PBEsol+SOC predicts that Cd₃ZnS₂Se₂ (No. 35) has a hole effective mass m_h* harmonically averaged over directions of 0.207 m_0.
PBEsol gives hcp Au an average DOS within approximately ±0.2 eV of the Fermi level of 0.307 states/eV per atom and a mean carrier speed at the Fermi energy of 12.74 10⁵ m/s.
r²SCAN predicts that SrPbTi₂O₆ (No. 123) (ε_biax = +1% in the (001) plane) (remark: doubtful) has an electron band mass of 0.68 m_0.
optB88-vdW predicts that CsRbSnCl₆ (No. 216) has a B_0 of 17 GPa.
HSE06 predicts that Ca₃ZnO₄ (No. 221) has a calculated direct band gap of 2.869 eV.
WC predicts that Hg2SSe (R-3m) has an average DOS within approximately ±0.2 eV of the Fermi level of 0.475 states/eV per atom and a mean carrier speed at the Fermi energy of 5.398 10⁵ m/s.
GLLB-SC predicts that In₂Ga₃AlAs₆ (No. 8) ([100] axis strained uniaxially by +2%) has a calculated E_g of 0.58 eV.
PBE gives MoRh (No. 166) (ε_biax = +1% in the (0001) plane) a lowest optical phonon frequency at Γ (imaginary shown as negative) of 103.0 cm^-1.
PBEsol gives MoAg (No. 166) (remark: without LO-TO splitting) a highest phonon wavenumber at q = 0 (without LO–TO splitting) of 203 cm^-1.
WC gives Ti₂Nb₃CrN₆ (No. 156) (+2% strain along [112̄0], no Poisson relaxation) an average DOS within approximately ±0.4 eV of the Fermi level of 0.429 states/eV per atom, a degree of spin polarisation around E_F of -1.64 % and a highest spin moment of any atom of 2.232 Bohr magnetons.
r2SCANh gives Ru₂GaP (No. 4) ([001] axis strained uniaxially by -1%) (remark: doubtful: the step to a band edge, which was taken from another method's bands, may not hold here) a calculated E_g of 0.48 eV.
PBE gives PdSb2 (C2/c) (remark: doubtful: so small a gap may close between the k-points) a calculated E_g of 0.10 eV. When PdSb2 (Pa-3) is measured, the band gap is 0 eV (a metal, no gap).